C₃Ge₇Si₂ [Cm, no. 8], neutral Si-on-Ge antisite (site 4 of 7), 36-atom simulation cell, with respect to the elemental phases | PET-OMAD-S (machine-learned potential) | defect formation enthalpy ΔHf: -0.56 eV
Cu₈Pd [I4/mmm, no. 139] | optB86b-vdW | calculated band gap: 0.00 eV
AgLaSe₃Sr [P2₁/m, no. 11] | LDA | calculated band gap: 1.02 eV
Ag₂S₃Si [Cc, no. 9], Cd substitutional on Ag (site 1 of 2), 1 out of 12 | LDA (remark: doubtful: the moment doesn't fit the electron count, so bands are partly filled on this k-mesh) | net μ_spin per cell: 0.889 Bohr magnetons | maximum local spin moment: 0.142 Bohr magnetons
Ta5Ru3 [P4/mmm], (110) surface, 9.0 Å film | PBEsol | WF: 4.47 eV
FeSc₆Te₂ [P6̄2m, no. 189], Mn substitutional on Fe, 16.7% Mn-doped | PBEsol | cell length a: 7.614 Å | lattice parameter c: 3.742 Å | average of the 6 shortest interatomic distances from the doping site: 2.597 Å | atomic volume change ΔΩ/Ω0: 0.144 %
MnTe₂ [P3̄m1, no. 164], two-dimensional (2D) nanosheet, 2-layer | HSEsol | magnetic moment per atom: 1.03 μB/atom
BiCa₂CdSb(1 0 0) slab [Cmc2₁, no. 36], 4.7 Å thin film | PBEsol | ionization energy: 4.46 eV